DFT results

compound	space group	functional	formation energy [eV/atom]
hexagonal FeNi	P63/mmc	DFT (r2SCAN)	0.0